DFT results

* LaTi₂PdIr [I4mm]: MACE-MPA-0 (machine-learned potential) (remark: without LO-TO splitting) top zone-centre optical mode 236 cm-1
* BeHgGeTe₄ [I-4]: HSE06 (remark: without LO-TO splitting) top zone-centre optical mode 452 cm-1
* NiIr7 [Fm-3m]: PBEsol (remark: without LO-TO splitting) top zone-centre optical mode 217 cm-1
* InAsSSe₃ [P1]: optB88-vdW (remark: without LO-TO splitting) top zone-centre optical mode 349 cm-1
* HgPbS₂ [P-4m2], at 1 GPa: LDA (remark: without LO-TO splitting) top zone-centre optical mode 265 cm-1
* TiGaAl₂ [I4/mmm]: HSE06 (remark: without LO-TO splitting) top zone-centre optical mode 351 cm-1
* KBTiO₄ [I-4]: PBEsol (remark: without LO-TO splitting) top zone-centre optical mode 1027 cm-1
* NaAlO2 [I-42d], on the lattice of NaGaO2: HISS (remark: without LO-TO splitting) top zone-centre optical mode 812 cm-1